Calculated properties

| Compound | Symmetry | Case | Functional | Remark | Formation energy [eV] |
|---|---|---|---|---|---|
| PbSe | P-3m1 | neutral Pb vacancy, 36-atom cell, Pb-rich | LDA | doubtful | 1.5 |
| Sc4As2SeS | P2/m, monoclinic | neutral vacancy on the As sublattice (site 1 of 2), 32 atoms per supercell, pure elements as reference | LDA | doubtful: it includes the strain energy of another functional's geometry | 3.6 |
| CaIrO3-type NaZnF3 | - | neutral vacancy on the F sublattice (site 2 of 2), 30 atoms per supercell, pure elements as reference | r²SCAN+rVV10 | doubtful: it includes the strain energy of another functional's geometry | 6.0 |
| Sb8Te3 | C2/m | neutral N interstitial, 33-atom cell, Sb-rich | rVV10 | - | 2.2 |
| Ba8Bi5Se | I-4, tetragonal | neutral vacancy on the Bi sublattice (site 1 of 2), 28 atoms per supercell, pure elements as reference | N12 | doubtful: it includes the strain energy of another functional's geometry | 1.2 |
| In4Ga4S3Se5 | P3m1, trigonal | neutral S antisite on the Se site (site 1 of 5), 48 atoms per supercell, pure elements as reference | LDA | doubtful: it includes the strain energy of another functional's geometry | -0.4 |
| SrMg2YAu4 | R-3m, rhombohedral | neutral Au antisite on the Mg site, 32 atoms per supercell, pure elements as reference | PET-OMAD-S (machine-learned potential) | - | 0.2 |
| InGaP2 | R3m, rhombohedral | neutral P antisite on the In site (site 1 of 4), 48 atoms per supercell, pure elements as reference | LDA | doubtful: it includes the strain energy of another functional's geometry | 2.1 |
| Sc3Ir2Ga3 | P31m, trigonal | neutral Ir interstitial, 24 atoms per supercell, pure elements as reference | r²SCAN | - | -2.0 |
| NbWO4 | I4_1md, tetragonal | neutral vacancy on the Nb sublattice, 36 atoms per supercell, pure elements as reference | HSE06 | doubtful: it includes the strain energy of another functional's geometry | 3.6 |
| La5Zn2Sn | I4/mcm, tetragonal | neutral La interstitial, 32 atoms per supercell, pure elements as reference | HSE06 | doubtful: it includes the strain energy of another functional's geometry | 1.2 |
| MgHfNi4 | F-43m, cubic | neutral vacancy on the Mg sublattice, 24 atoms per supercell, pure elements as reference | HSE06 | doubtful: it includes the strain energy of another functional's geometry | 1.7 |
| Ag9Al2Sn | P4/mmm, tetragonal | neutral vacancy on the Ag sublattice (site 2 of 4), 24 atoms per supercell, pure elements as reference | MACE-MPA-0 (machine-learned potential) | - | 0.7 |
| Ga2AlAs3 | R3, rhombohedral | neutral vacancy on the As sublattice (site 3 of 4), 48 atoms per supercell, pure elements as reference | PBEsol | - | 3.2 |
| Nb5Pt4Cu | P4/mmm, tetragonal | neutral Nb antisite on the Pt site (site 1 of 2), 40 atoms per supercell, pure elements as reference | PET-OMAD-S (machine-learned potential) | - | 2.1 |
| SrCaGa4O8 | Imm2, orthorhombic | neutral O interstitial, 28 atoms per supercell, pure elements as reference | PBEsol | - | 1.0 |
| TiNbWN3 | P-6, hexagonal | neutral vacancy on the N sublattice, 36 atoms per supercell, pure elements as reference | r²SCAN | - | 4.5 |
| In3Ga2P2Sb3 | C2 | neutral P-on-Sb antisite (site 1 of 2), 30-atom cell, from the pure elements | HSE06 | doubtful: it includes the strain energy of another functional's geometry | -0.1 |
| La2Ni4GeSi3 | P-4m2, tetragonal | neutral vacancy on the La sublattice, 30 atoms per supercell, pure elements as reference | PBEsol | - | 4.7 |
| Ti4Nb4Rh | I4/mmm, tetragonal | neutral vacancy on the Ti sublattice, 27 atoms per supercell, pure elements as reference | HSE06 | doubtful: it includes the strain energy of another functional's geometry | 2.7 |
| Hf6PtIn2 | P-62m | neutral Hf vacancy (13-fold site), 27-atom cell, from the pure elements | PET-MAD-S 1.6 (machine-learned potential) | - | 2.1 |
| Ga3Al2N4P | Cm, monoclinic | neutral Al antisite on the Ga site (site 1 of 3), 30 atoms per supercell, pure elements as reference | PET-OMat-S (machine-learned potential) | - | -1.5 |
| KCr3O8 | P-1, triclinic | neutral vacancy on the Cr sublattice (4-fold site), 36 atoms per supercell, pure elements as reference | r²SCAN+rVV10 | - | 9.3 |
| Ti2Ge | P4/nmm, tetragonal | neutral Ti interstitial, Ti-rich case, periodic cell with 24 atoms | TM | doubtful: it includes the strain energy of another functional's geometry | 3.1 |
| Pb2HfTiO6 | Cm, monoclinic | neutral vacancy on the O sublattice (site 1 of 4), 30 atoms per supercell, pure elements as reference | SevenNet-l3i5 (machine-learned potential) | - | 4.7 |
| HfMoSb | I4/mmm, tetragonal | neutral Mo antisite on the Hf site, 30 atoms per supercell, pure elements as reference | PBEsol | - | 2.0 |
| In4Ga2P3Sb3 | P1, triclinic | neutral vacancy on the Ga sublattice (next to 3 P and 1 Sb), 36 atoms per supercell, pure elements as reference | HSE06 | doubtful: it includes the strain energy of another functional's geometry | 2.4 |
| Pb6S3Se2Te | P-3m1 | neutral Se vacancy, 36-atom cell, from the pure elements | PET-OMat-S (machine-learned potential) | - | 2.0 |
| LaMn2Al2C | P4/mmm, tetragonal | neutral vacancy on the La sublattice, 24 atoms per supercell, pure elements as reference | LAK | doubtful: it includes the strain energy of another functional's geometry | 2.4 |
| TiIrSi | Pnma, orthorhombic | neutral vacancy on the Si sublattice, 24 atoms per supercell, pure elements as reference | revTPSS | doubtful: it includes the strain energy of another functional's geometry | 3.9 |
| ZrV4W | F-43m | neutral Zr vacancy, 24-atom cell, from the pure elements | PBEsol | - | 5.5 |
| ScCu5 | F-43m, cubic | neutral vacancy on the Cu sublattice (16-fold site), Cu-rich case, periodic cell with 48 atoms | PBEsol | doubtful: a label or description may not fit the structure that was computed | 1.4 |